r2SCAN gives A15 Ti3Hg a field gradient Vzz (Ti) of 1.92 ×10²¹ V/m², a field gradient's asymmetry (Ti) of 0.09, a quadrupole coupling size (Ti) of 11.5 MHz and a highest NQR line (Ti) of 2.46 MHz.
r2SCAN gives orthorhombic YP5O14 a field gradient Vzz (Y) of 4.74 ×10²¹ V/m² and a field gradient's asymmetry (Y) of 0.97.
r²SCAN+rVV10 predicts that BaAg2GeTe3S (P1) has a field gradient Vzz (Ba) of 2.94 ×10²¹ V/m², a field gradient's asymmetry (Ba) of 0.59, a quadrupole coupling size (Ba) of 16.8 MHz, a highest NQR line (Ba) of 8.87 MHz, a field gradient Vzz (Ge) of 1.68 ×10²¹ V/m² and a field gradient's asymmetry (Ge) of 0.69.
r2SCAN predicts that BaAu2Ge2 (I4/mmm) has a field gradient Vzz (Ba) of -1.22 ×10²¹ V/m², a field gradient's asymmetry (Ba) of 0.00, a quadrupole coupling size (Ba) of 6.96 MHz, a highest NQR line (Ba) of 3.48 MHz, a field gradient Vzz (Ge) of 5.35 ×10²¹ V/m² and a field gradient's asymmetry (Ge) of 0.00.
r2SCAN predicts that ScNi2Si2 (P4/nmm) has a field gradient Vzz (Sc) of 1.81 ×10²¹ V/m², a field gradient's asymmetry (Sc) of 0.00, a quadrupole coupling size (Sc) of 9.63 MHz and a highest NQR line (Sc) of 2.06 MHz.
r2SCAN gives rhombohedral LaWN3 a field gradient Vzz (La) of 4.48 ×10²¹ V/m², a field gradient's asymmetry (La) of 0.00, a quadrupole coupling size (La) of 22.3 MHz, a highest NQR line (La) of 4.78 MHz, a field gradient Vzz (W) of 15.4 ×10²¹ V/m² and a field gradient's asymmetry (W) of 0.00.
r²SCAN+U+rVV10 gives LiMnCl4 (P-1) a field gradient Vzz (Li) of -0.034 ×10²¹ V/m², a field gradient's asymmetry (Li) of 0.63, a quadrupole coupling size (Li) of 0.033 MHz, a highest NQR line (Li) of 0.018 MHz, a field gradient Vzz (Mn) of -0.72 ×10²¹ V/m² and a field gradient's asymmetry (Mn) of 0.38.
r2SCAN predicts that Sc8C3NS3 (R-3m) has a field gradient Vzz (C) of 0.34 ×10²¹ V/m², a field gradient's asymmetry (C) of 0.28, a field gradient Vzz (N) of 0.04 ×10²¹ V/m², a field gradient Vzz (S) of -1.89 ×10²¹ V/m², a field gradient's asymmetry (S) of 0.27 and a quadrupole coupling size (S) of 3.18 MHz.
r2SCAN predicts that Mg3Au4Al2 (C2/m) has a field gradient Vzz (Al) of 2.87 ×10²¹ V/m², a field gradient's asymmetry (Al) of 0.32, a quadrupole coupling size (Al) of 10.2 MHz and a highest NQR line (Al) of 2.99 MHz.
r²SCAN+rVV10 gives K2TlSnBr6 (P2_1/c) a field gradient Vzz (K) of -0.87 ×10²¹ V/m², a field gradient's asymmetry (K) of 0.94, a quadrupole coupling size (K) of 1.27 MHz, a highest NQR line (K) of 0.724 MHz, a field gradient Vzz (Tl) of 2.57 ×10²¹ V/m² and a field gradient's asymmetry (Tl) of 0.64.
r2SCAN gives Gd3NbO7 (Pc) a field gradient Vzz (Nb) of -13.4 ×10²¹ V/m², a field gradient's asymmetry (Nb) of 0.45, a quadrupole coupling size (Nb) of 103 MHz and a highest NQR line (Nb) of 16.9 MHz.
r²SCAN+rVV10 predicts that Y8Ge3SbTe4 (R-3m) has a field gradient Vzz (Ge) of 0.98 ×10²¹ V/m², a field gradient's asymmetry (Ge) of 0.37, a quadrupole coupling size (Ge) of 4.64 MHz, a highest NQR line (Ge) of 0.765 MHz, a field gradient Vzz (Sb) of 1.51 ×10²¹ V/m² and a field gradient's asymmetry (Sb) of 0.00.
r²SCAN+rVV10 gives Hg2SIBr (C2/m) a field gradient Vzz (S) of -11.0 ×10²¹ V/m², a field gradient's asymmetry (S) of 0.39, a quadrupole coupling size (S) of 18.5 MHz, a highest NQR line (S) of 9.46 MHz, a field gradient Vzz (I) of 47.8 ×10²¹ V/m² and a field gradient's asymmetry (I) of 0.51.
r2SCAN predicts that AuZn3Ga (P2_1) has a field gradient Vzz (Ga) of 5.64 ×10²¹ V/m², a field gradient's asymmetry (Ga) of 0.92, a quadrupole coupling size (Ga) of 23.3 MHz and a highest NQR line (Ga) of 13.2 MHz.
r²SCAN+rVV10 predicts that C16H19NO2 (P2_1) has a field gradient Vzz (N) of -11.9 ×10²¹ V/m², a field gradient's asymmetry (N) of 0.09, a quadrupole coupling size (N) of 5.88 MHz and a highest NQR line (N) of 4.54 MHz.
r2SCAN gives La3CS2 (C2/c) a field gradient Vzz (C) of 1.09 ×10²¹ V/m², a field gradient's asymmetry (C) of 0.35, a field gradient Vzz (S) of -0.54 ×10²¹ V/m², a field gradient's asymmetry (S) of 0.89, a quadrupole coupling size (S) of 0.903 MHz and a highest NQR line (S) of 0.508 MHz.
r2SCAN predicts that Y6ZnIn2 (P-62m) has a field gradient Vzz (Zn) of 3.62 ×10²¹ V/m², a field gradient's asymmetry (Zn) of 0.00, a quadrupole coupling size (Zn) of 10.7 MHz, a highest NQR line (Zn) of 3.21 MHz, a field gradient Vzz (In) of 17.6 ×10²¹ V/m² and a field gradient's asymmetry (In) of 0.00.
r2SCAN gives Sc2HfSe4 (C2/m) a field gradient Vzz (Sc) of -2.15 ×10²¹ V/m², a field gradient's asymmetry (Sc) of 0.01, a quadrupole coupling size (Sc) of 11.4 MHz, a highest NQR line (Sc) of 2.45 MHz, a field gradient Vzz (Hf) of -19.5 ×10²¹ V/m² and a field gradient's asymmetry (Hf) of 0.59.
r²SCAN+U predicts that MgCdMnCl6 (P42nm) has a field gradient Vzz (Mn) of 1.38 ×10²¹ V/m², a field gradient's asymmetry (Mn) of 0.76, a quadrupole coupling size (Mn) of 11.0 MHz and a highest NQR line (Mn) of 3.03 MHz.
r²SCAN+rVV10 predicts that CsTlTiCl6 (P312) has a field gradient Vzz (Ti) of -0.18 ×10²¹ V/m², a field gradient's asymmetry (Ti) of 0.00, a quadrupole coupling size (Ti) of 1.08 MHz, a highest NQR line (Ti) of 0.231 MHz, a field gradient Vzz (Cl) of 8.22 ×10²¹ V/m² and a field gradient's asymmetry (Cl) of 0.37.
r²SCAN+U predicts that LaCuNb2O7Br (P4/mmm) has a field gradient Vzz (La) of 3.06 ×10²¹ V/m², a field gradient's asymmetry (La) of 0.00, a quadrupole coupling size (La) of 15.3 MHz, a highest NQR line (La) of 3.27 MHz, a field gradient Vzz (Cu) of 11.5 ×10²¹ V/m² and a field gradient's asymmetry (Cu) of 0.04.
r²SCAN+rVV10 gives Sb2SeS2 (Pnma) a field gradient Vzz (Se) of -35.3 ×10²¹ V/m² and a field gradient's asymmetry (Se) of 0.29.
r²SCAN+rVV10 predicts that Y2GeSe (I4_1/amd) has a field gradient Vzz (Se) of 2.54 ×10²¹ V/m² and a field gradient's asymmetry (Se) of 0.00.
r2SCAN gives Pd2CuIn3 (P4/mmm) a field gradient Vzz (Pd) of -0.69 ×10²¹ V/m², a field gradient's asymmetry (Pd) of 0.00, a quadrupole coupling size (Pd) of 11.1 MHz, a highest NQR line (Pd) of 3.32 MHz, a field gradient Vzz (Cu) of -1.37 ×10²¹ V/m² and a field gradient's asymmetry (Cu) of 0.00.